DFT results

α-cristobalite SiO2(101) slab bearing 4.9 single silanols (≡Si-OH) per square nanometer of surface, band of the O-H stretch of weakly hydrogen-bonded OH bonded to Si (one mode per cell) at the reacting site after the step O-SiMe3* + GaMe3 → O-GaMe2* + SiMe4 (earlier: SiMe3(NMe2) binds at O-H and loses NMe2 as HNMe2), in-plane cell area of 1.6 nm² / DFT-PBEsol (remark: such values missed their lab check in r2SCAN+rVV10; the product may have lower forms) / harmonic wavenumber: 3384 cm-1